Simulation summary

monoclinic HfO<sub>2</sub>(-111) hydroxylated to 2.3 bridged and 2.3 terminal OH groups/nm², surface Hf atom (bonded to 6 O, and to O of the adsorbate; 1.9 Å below the adsorbate-free surface's top heavy atom; one of 2 alike) beside the adsorbed product of the step W(CO)6 → W(CO)5* + CO, coverage 0.76 per nm² | r2SCAN ΔSCF on r2SCAN+rVV10 geometries (remark: its lab check passed, but had no case like this; the product may have lower forms; less sure for a transition metal in a compound) | binding energy offset of the hafnium 4f7/2 photoemission peak from the substrate's own peak: 0.17 eV | Hf 4f7/2 initial-state shift vs. the substrate line: 0.16 eV | Hf 4f7/2 XPS shift due to final-state effects, measured from the substrate's own peak: 0.01 eV